OFR2 predicts that AgCu2Pt (I-4m2) (remark: doubtful: it includes the strain energy of another functional's geometry) has an E_f of 0.0 eV atom⁻¹.
SG4 predicts that Ga₃In₂SbAs₄ (No. 160) has an E_f of -0.1 eV atom⁻¹.
SOGGA11 predicts that Al₇P₆Sb (No. 160) (remark: doubtful: it includes the strain energy of another functional's geometry) has an E_f of -0.7 eV atom⁻¹.
revTPSS gives ThZnN₂ (No. 59) (remark: doubtful: it includes the strain energy of another functional's geometry) an E_f of -0.8 eV atom⁻¹.
GGA-PBEsol predicts that Sr3AuN (Pm-3m) has an E_f of -0.6 eV atom⁻¹.
r²SCAN+SOC gives AgBSe₂ (No. 12) (remark: doubtful: it includes the strain energy of another functional's geometry) an E_f of -0.1 eV atom⁻¹.
r²SCAN+SOC predicts that BeZn2CdTe4 (P-42m) has an E_f of -0.5 eV atom⁻¹.
LDA predicts that PbGeSi₆ (No. 38) (remark: doubtful: it includes the strain energy of another functional's geometry) has an E_f of 0.2 eV atom⁻¹.
r²SCAN+SOC predicts that Zr2PdP3 (P-4m2) has an E_f of -1.0 eV atom⁻¹.
r²SCAN gives Na2In3Cl5 (C2/m) an E_f of -1.4 eV atom⁻¹.
r²SCAN predicts that AgZnCo₄Zr₄ (No. 12) has an E_f of -0.2 eV atom⁻¹.
rVV10 predicts that La₄Ge₂Br₃Cl (No. 8) has an E_f of -1.7 eV atom⁻¹.
optB86b-vdW gives MgLa2ZrO6 (R3) (remark: doubtful) an E_f of -3.6 eV atom⁻¹.
r²SCAN+rVV10 gives Hg₅SSe₃Te (No. 160) an E_f of -0.2 eV atom⁻¹.
SCAN predicts that HfLaAs (No. 129) has an E_f of -1.0 eV atom⁻¹.
RPA@r²SCAN predicts that InAuZr (No. 216) has an E_f of -0.5 eV atom⁻¹.
HSE predicts that Bi₄Ir₄TeSe₃ (No. 146) has an E_f of -0.4 eV atom⁻¹.
GGA-PBEsol gives Cu₇Si (No. 225) an E_f of -0.1 eV atom⁻¹.
r²SCAN predicts that Zn₄Mg₂S₅Se (No. 156) has an E_f of -1.2 eV atom⁻¹.
OFR2 gives Al₃AuY₃Ge₂ (No. 189) an E_f of -0.8 eV atom⁻¹.
GGA-PBEsol predicts that NbTiC₂ (No. 187) has an E_f of -0.6 eV atom⁻¹.
GGA-PBEsol gives Ir₃VTi₄ (No. 139) an E_f of -0.8 eV atom⁻¹.
GGA-PBEsol gives BaAgSeF (P4/nmm) an E_f of -2.1 eV atom⁻¹.
vdW-DF2 predicts that BeZn3Se4 (Pm) has an E_f of -0.7 eV atom⁻¹.